DFT (r2SCAN) run on C1 (CaF2-type) NiSi2 with Si substituted on Ni sites at the Σ11 (113)[1-10] symmetric tilt grain boundary, substituting on the most open Ni site, one antisite atom per 0.72 nm² (remark: not checked against measurements) finished: E_seg vs. substitutional solute in bulk NiSi2 (E_seg < 0: segregation favored) = -0.32 eV